First-principles data

Q: What does optB88-vdW//rev-vdW-DF2 give for SiH3SiH2SiH2 on Co/Si-terminated CoSi(100) with 4.3 preadsorbed PF3 per nm² (simulation cell of 1.17 nm² in the surface plane) (remark: the same calculation in rev-vdW-DF2 missed its lab check on clean surfaces; an adsorbed state may be short-lived; an adsorbate has partly split)?
A: The shift in adsorption energy vs. the clean surface (positive if weaker) is 2.09 eV.

Task: estimate the optB88-vdW//rev-vdW-DF2 result for N2H4 adsorbed on ethylbenzene-precovered Mo(321) (1.2 PhEt/nm²) (1.67 nm² cell, PhEt: ethylbenzene) (remark: the same calculation in rev-vdW-DF2 missed its lab check on clean surfaces; the clean surface's cell may differ in width).
Answer: shift in adsorption energy vs. the clean surface (positive if weaker) 0.12 eV

Task: estimate the RPBE//rev-vdW-DF2 result for RhCl(CO)2 adsorbed on Rh(211) with an B precoverage of 10.3 nm⁻² (simulation cell of 1.07 nm² in the surface plane) (remark: the same calculation in rev-vdW-DF2 missed its lab check on clean surfaces; it may split as it lands; an adsorbed state may be short-lived).
Answer: shift in adsorption energy vs. the clean surface (positive if weaker) 0.12 eV

Q: What does RPBE//rev-vdW-DF2 give for Ru(CH3)Cp(CO)2 adsorbed on Ru(0001) precovered with 10.1 H per nm² (simulation cell of 1.59 nm² in the surface plane) (remark: the same calculation in rev-vdW-DF2 missed its lab check on clean surfaces; it may split as it lands; the search may have missed a lower arrangement of the layer)?
A: The shift in adsorption energy vs. the clean surface (positive if weaker) is 0.37 eV.

Task: estimate the optB88-vdW//rev-vdW-DF2 result for Ni(iPr-amd)2 adsorbed on Ni/Si-terminated NiSi(111) precovered with 3.9 Cl per nm² (1.54 nm² cell, iPr-amd: N,N'-diisopropylacetamidinate) (remark: the same calculation in rev-vdW-DF2 missed its lab check on clean surfaces; the surface itself rearranges; the layer rearranges into a higher form than its reference, and a lower one may exist; an adsorbed state may be short-lived; the search may have missed a lower arrangement of the layer; it binds differently on the clean surface).
Answer: shift in adsorption energy vs. the clean surface (positive if weaker) 1.17 eV

Q: What does optB88-vdW//rev-vdW-DF2 give for AlH(CH3) on Cp-covered NiAl(110) (mixed Al/Ni termination, initially 3.7 Cp ligands per nm²) (simulation cell of 1.64 nm² in the surface plane) (remark: the same calculation in rev-vdW-DF2 missed its lab check on clean surfaces; the clean surface's cell may differ in width)?
A: The shift in adsorption energy vs. the clean surface (positive if weaker) is 0.45 eV.

Task: estimate the r2SCAN+rVV10//rev-vdW-DF2 result for SiH3CH3/C54-TiSi2(111) (Si-terminated, Si precoverage 8.8 nm⁻²) (simulation cell of 1.36 nm² in the surface plane) (remark: the same calculation in rev-vdW-DF2 missed its lab check on clean surfaces; it binds differently on the clean surface).
Answer: shift in adsorption energy vs. the clean surface (positive if weaker) 0.17 eV

Q: What does optB88-vdW//rev-vdW-DF2 give for SiBr4 adsorbed on Si-terminated Mo3Si(110) precovered with 11.8 Si per nm² (1.35 nm² cell) (remark: the same calculation in rev-vdW-DF2 missed its lab check on clean surfaces; it binds differently on the clean surface)?
A: The shift in adsorption energy vs. the clean surface (positive if weaker) is 0.02 eV.